First-principles data

When MnIrBi4 (No. 18) is calculated with r2SCAN+rVV10, the formation energy from the elements is 0.01 eV per atom.

When the H interstitial (H_i) in Ta2NbB6 (No. 191) is calculated with r2SCAN, the binding energy of a single interstitial H atom is -2.54 eV, the relaxation volume of one H interstitial is 2.8 Å³ and the M_tot(host cell + one H atom) − M_tot(host cell) is 0.00 Bohr magnetons.

We ran an optimally tuned hybrid (PBE-based) on K2Zn(SO4)2·6H2O (No. 14) and found that its tuned amount of Fock exchange in the short range is 37.2 % and its WF spread Ω for the orbital used to tune the hybrid is 2.18 Å².

We ran r2SCAN on TmAgSe2 (No. 62) (remark: 4f moments left out) and found that its total magnetic moment per atom is 0.00 μB per atom.

When Bi6IrO12 (No. 148) is calculated with r2SCAN, the maximum local magnetic moment is 1.01 Bohr magnetons, the net magnetization is 0.00 T and the FM stabilisation energy against the most favourable competing order is -83 meV per magnetic atom.

We ran r2SCAN on AcN2 (No. 15) and found that its elastic shear modulus is 43 GPa and its Young modulus is 113 GPa.

We ran r2SCAN on Ti2ZnSb3 (No. 160) and found that its computed E_gap is 0.00 eV.

When the (110) surface of BaTiSb2 (I-42d) is calculated with r2SCAN+rVV10, the γ_surf is 0.35 J m⁻².